DFT results

crystal  case  method  remark  bond dissociation energy at 0 K [eV]
gas-phase dissociation BH2Me → BH2 + CH3  -  PBE0-D3(BJ)//ωB97X-D3(BJ)  not checked against measurements  4.42
gas-phase dissociation Al(dmae) → Al + dmae  dmae: 2-dimethylaminoethoxo  CCSD(T)//ωB97X-D3(BJ)  not checked against measurements  5.39
gas-phase dissociation GeCl3(StBu) → GeCl2(StBu) + Cl  -  r²SCAN-D4//ωB97X-D3(BJ)  not checked against measurements  3.67
gas-phase Ta(SH)4 fragmentation yielding Ta(SH)3 and SH  -  ωB97M-V//ωB97X-D3(BJ)  not checked against measurements; a ground state's spin is unsure  3.66
gas-phase dissociation GeF(dmamp) → Ge(dmamp) + F  dmamp: 1-dimethylamino-2-methyl-2-propoxo  B2GP-PLYP-D3(BJ)//ωB97X-D3(BJ)  not checked against measurements  5.72
the gas-phase dissociation nPrOH → CH2CH2OH + CH3  parent molecule: 1-propanol  CCSD(T)//ωB97X-D3(BJ)  not checked against measurements  3.78
gas-phase dissociation Ni(EtCp)H → Ni(EtCp) + H  -  r²SCAN-D4//ωB97X-D3(BJ)  not checked against measurements  3.20
the gas-phase dissociation BrF5 → BrF4 + F  -  CCSD(T)//ωB97X-D3(BJ)  not checked against measurements  2.52
cleavage of the HfHCl–H bond in gas-phase HfH2Cl  -  B2GP-PLYP-D3(BJ)//ωB97X-D3(BJ)  not checked against measurements  3.12
gas-phase dissociation IrCp(CO)(N2) → Ir(CO)(N2) + Cp  -  PBE0-D3(BJ)//ωB97X-D3(BJ)  not checked against measurements  3.49
cleavage of the TeOCl–Cl bond in gas-phase TeOCl2  -  r²SCAN-D4//ωB97X-D3(BJ)  not checked against measurements  2.66
gas-phase dissociation PHMe2 → PMe2 + H  -  PBE0-D3(BJ)//ωB97X-D3(BJ)  not checked against measurements  3.23